formula  space group  functional  result
monoclinic La5Co  #12  DFT (r2SCAN)  plasma frequency 2.02 eV; rms Fermi velocity 2.20 ×10⁵ m/s; resistivity times mean free path 29.2 ×10⁻¹⁶ Ω m²; lowest plasma frequency 1.58 eV; highest plasma frequency 2.22 eV; resistivity times mean free path along best axis 24.8 ×10⁻¹⁶ Ω m²
monoclinic PdPt3Te8  #12  r2SCAN+rVV10  interband ε2 (3 eV) 9.4; interband ε2 (5 eV) 5.6
BaNiPdSn2  I-4m2  DFT (r2SCAN)  mean interband ε2 from 800 to 2500 nm 18
tetragonal Zr2Al  #140  DFT (r2SCAN)  permittivity at 633 nm (ε1) 3.2; permittivity at 633 nm (ε2) 19
tetragonal Pd2AuZn4  #139  DFT (r2SCAN)  energy of formation -0.4 eV/atom
orthorhombic Ba2Sr  #71  DFT (r2SCAN)  magnetisation 0.005 T; spin polarisation at Fermi level 52 %
cubic La6Mg23S  #225  DFT (r2SCAN)  mean Bader basin volume (La) 29.3 Å³; mean Bader basin volume (Mg) 24.9 Å³; mean Bader basin volume (S) 27.7 Å³
orthorhombic LaNi6Ga6  #71  DFT (r2SCAN)  nearest neighbours (Ni–Ga) 2.47 Å; nearest neighbours (Ni–Ni) 2.50 Å; nearest neighbours (Ga–Ga) 2.56 Å; nearest neighbours (La–Ga) 2.89 Å